First-principles data

Q: What does RPBE//rev-vdW-DF2 give for Al(CH$_{3}$)$_{2}$* dissociation into Al(CH$_{3}$)* and CH$_{3}$* on Co(0001) (remark: this method puts whole depositions too far uphill)?
A: The Δ$_{r}$E for separately adsorbed species is -0.38 eV.

Q: What does binary-encounter-Bethe (BEB) theory on G0W0 levels//ωB97X-D3(BJ) give for gaseous As(SiMe3)Cl2 (name: dichloro(trimethylsilyl)arsine) (remark: not checked against measurements)?
A: The Maxwellian electron-impact ionization rate coefficient at T$_{e}$ = 2 eV is 6.6e-16 m³/s, the Maxwellian electron-impact ionization rate coefficient at T$_{e}$ = 3 eV is 5.4e-15 m³/s, the Maxwellian electron-impact ionization rate coefficient at T$_{e}$ = 5 eV is 3.5e-14 m³/s and the Maxwellian electron-impact ionization rate coefficient at T$_{e}$ = 10 eV is 1.8e-13 m³/s.

Q: What does rev-vdW-DF2 give for the reaction W(C6H6)2(g) + 6 O2(g) → W(s) + C6H6(g) + 6 CO2(g) + 3 H2(g) (remark: this method missed its lab check, putting depositions too far uphill)?
A: The ΔE$_{el}$ for the reaction is -26.06 eV, the ΔG at 200 °C with each gas at 1 bar is -28.09 eV, the ΔG at 300 °C with each gas at 1 bar is -28.45 eV and the ΔG at 400 °C with each gas at 1 bar is -28.82 eV.

Task: estimate the ωB97M-V/SMD//B3LYP-D4 result for hydrolysis of the Si–Ge bond in the SiGe cluster model SiH$_{2}$(GeH$_{3}$)-GeH$_{3}$ by H2O in aqueous solution (no further explicit waters, etchant at 1 mol/L, direct path with no adduct) (remark: this method missed its lab check).
Answer: electronic energy of the entrance-channel complex relative to the separated-reactant asymptote -10.4 kJ/mol, electronic energy of the transition state with respect to the isolated reactants, Si-O bond forming while Si-Ge breaks with a single H transfer 132.9 kJ/mol and electronic energy of the exit-channel complex relative to the separated-reactant asymptote -55.3 kJ/mol

Q: What does RPBE//rev-vdW-DF2 give for Al(C2H5)3 adsorbed on Al-terminated γ-TiAl(110) precovered with 3.7 N(CH3)2 per nm² (in-plane cell area 1.37 nm²) (remark: the same calculation in rev-vdW-DF2 missed its lab check on clean surfaces; it may split as it lands)?
A: The surface binding energy of the adsorbate, E$_{b}$ (negative if bound) is 0.42 eV.

Q: What does r2SCAN+rVV10 give for the band of the bend of OH bonded to Hf and Si (one mode per cell) at the reacting site after the step O-H* + HfCl4 → O-HfCl3* + HCl on α-quartz SiO2(0001) with 9.7 geminal silanols per nm² (1.4 nm² cell) (remark: such values missed their lab check in r2SCAN+rVV10; the product may have lower forms)?
A: The wave number (harmonic) is 1187 cm-1 and the ω$_{harm}$ (D in place of H) is 900 cm-1.

Task: estimate the HSE06 ΔSCF on r2SCAN geometries result for an O atom (neighbours Ga at 1.87 Å (which has 4 O), Ga at 1.94 Å (4 O), Ga at 2.07 Å (5 O), In at 2.43 Å (6 O); 3.42 Å from the defect) at an O vacancy holding one H (charge +1; as H on metal; the missing O was bonded to 1 In, 1 Ga and 2 Zn; nearest metals Zn at 1.9 Å, Zn at 1.9 Å, In at 2.2 Å, Ga at 2.5 Å and Ga at 3.6 Å) in amorphous 1:4:1 indium-gallium-zinc oxide (remark: not checked against measurements; a learned potential made the glass; without the cell's charged background, about 0.2 eV higher per unit of positive charge).
Answer: O 1s core-level binding energy shift relative to the O average in the defect-free film 0.90 eV

Task: estimate the PBEsol on HSE06 geometries result for B on Al's site next to Sc on Al's site in wurtzite AlN [P63mc] (charge -1, spin 1/2, about C1 symmetry).
Answer: sum of Al atomic spin populations 0.38 electrons, sum of B atomic spin populations 0.02 electrons, sum of N atomic spin populations 0.33 electrons and sum of Sc atomic spin populations 0.27 electrons

Q: What does rev-vdW-DF2 give for Co(acac)3 adsorbed on Co/Si-terminated CoSi(100) precovered with 3.8 I per nm² (1.56 nm² cell, acac: acetylacetonate) (remark: the search may have missed a lower arrangement of the layer)?
A: The net QTAIM charge on the adsorbate is -0.66 e, the ΔWF on adsorption is -1.25 eV and the largest harmonic frequency of the adsorbed species is 3120 cm-1.

Q: What does ωB97X-V give for the gas-phase reaction Ru(C2H5)Cp(CO)2 + Si(CH3)(OSiH3)3 → Ru(C2H5)(CH3)(CO)2 + Si(OSiH3)3(cyclo[CHCHCHCHCH]) (second reactant: a molecular model of a methyl; surface modeled: a low-k organosilicate)?
A: The Ru-C bond length in the first product (bond formed by the reaction) is 2.07 angstrom, the Mayer bond order of the new Ru-C bond in the first product is 1.06 and the Hirshfeld charge of Ru in the first product is 0.33 e.

Q: What does r²SCAN give for an O atom (bonded to 2 In and 2 Zn; 3.70 Å from the defect) at an O vacancy holding one H (charge -1; as H on metal; the missing O was bonded to 3 In; nearest metals In at 1.7 Å, In at 2.3 Å, In at 2.5 Å, In at 3.0 Å and In at 3.0 Å) in amorphous In-Zn oxide (In:Zn = 2:1) (remark: such values missed their lab check; a learned potential made the glass; the structure isn't a minimum in HSE06; it may ionize in a larger cell; metals trap two of the electrons, and in HSE06 such forms are almost never as stable as charge +1)?
A: The ¹⁷O quadrupole coupling constant (C_Q) is 2.16 MHz and the η (EFG) is 0.81.

Q: What does LAK on r2SCAN geometries give for a Ga atom (bonded to 4 O; 3.01 Å from the defect) at an O vacancy holding two H (charge 0; as two H on metals; the missing O was bonded to 3 Ga; nearest metals Ga at 1.7 Å, Ga at 1.9 Å, Ga at 2.1 Å, Zn at 2.9 Å and Ga at 3.0 Å) in a-GaZnO (Ga:Zn = 5:1) (remark: such values missed their lab check; a learned potential made the glass)?
A: The nuclear quadrupole coupling constant C_Q of ⁷¹Ga is 17.1 MHz.

Task: estimate the HSE06 result for interstitial H in amorphous In-Ga-Zn oxide (In:Ga:Zn = 1:3:2) (mean over 3 sites with 1 In + 1 Ga around the site) (remark: a learned potential made the glass; not checked against measurements; in r2SCAN it would probably ionise first at some sites).
Answer: lowest elementary-step migration energy of metal-bound H to another metal, charge -1 1.13 eV

Task: estimate the LAK on r2SCAN geometries result for Zn$_{2}$SnO$_{4}$ (P$_{4122}$) doped with 3.1×10^21 cm^-3 W on Zn sites (12.5% substitution) (r2SCAN cell dimensions of the dopant-free crystal, periodic neutral dopants on 6-coordinate sites with O ligands, local point group 2, spin-orbit effects excluded) (remark: not checked against measurements; the valence band edge is ill-defined).
Answer: centroid of the majority-spin W d resonance in the conduction band, measured from the valence band maximum 2.47 eV, onset of the majority-spin W d-derived states in the conduction band above the VBM 2.05 eV, top of the W d level for majority spin inside the conduction band, VBM-referenced 2.78 eV, majority-channel occupation of the conduction-band W d level 100 % and share on W of the majority-spin W d level in the conduction band 78 %

Q: What does detailed balance with unit sticking on rev-vdW-DF2 give for cyclo[C(CH3)CH2CH2CH2CH] adsorbed on Hf/N-terminated HfN(100) (remark: this method missed its lab check on binding energies)?
A: The base-10 logarithm of the desorption rate constant in s⁻¹ at 200 °C is 6.9, the base-10 logarithm of the desorption rate constant in s⁻¹ at 300 °C is 8.9 and the base-10 logarithm of the desorption rate constant in s⁻¹ at 400 °C is 10.2.

Q: What does r²SCAN give for an O atom (bonded to 1 In, 1 Ga and 1 Zn; 2.97 Å from the defect) at an O vacancy holding two H (charge 0; as two H on metals; the missing O was bonded to 1 In, 1 Ga and 1 Zn; nearest metals Ga at 1.7 Å, Zn at 2.0 Å, In at 2.6 Å, Zn at 3.0 Å and In at 3.6 Å) in amorphous InGaZnO4 of low density (5.24 g/cm³) (remark: not checked against measurements; a learned potential made the glass; includes a lasting rearrangement of the glass; with the core hole its sign may differ)?
A: The O 1s binding energy shift in the initial-state approximation, relative to the O mean in the pristine film is -0.07 eV and the initial-state O 1s core-level binding energy shift relative to the same atom in the defect-free structure is 0.09 eV.